Compound  Space group  System  Functional  Closest hydrogen–aluminum distance, charge state +2 [Å]  Distance of the H atom from the lattice site, charge +2 [Å]  Closest hydrogen–gallium distance, charge state 0 [Å]  Distance of the H atom from the lattice site, charge 0 [Å]  Closest hydrogen–gallium distance, charge state -1 [Å]  Distance of the H atom from the lattice site, charge -1 [Å]
Al1 Ga3 P4  P-43m, no. 215  hydrogen substitutional on phosphorus (H_P), an ordered alloy  r²SCAN  1.66  0.61  1.80  1.25  1.60  1.22